When an O atom (bonded to 1 In, 1 Ga and 2 Zn; 3.45 Å from the defect) at an O vacancy holding one H (charge -1; as H on metal; the missing O was bonded to 2 In and 1 Ga; nearest metals In at 1.4 Å, In at 2.1 Å, Ga at 2.7 Å, Ga at 3.2 Å and Zn at 3.2 Å) in InGaZnO4 in a low-density amorphous state at 5.53 g/cm³ is calculated with LAK on r2SCAN geometries (remark: such values missed their lab check; a learned potential made the glass; it may ionize in a larger cell; metals trap two of the electrons, and in HSE06 such forms are almost never as stable as charge +1), the ¹⁷O quadrupole coupling constant (C_Q) is 3.08 MHz.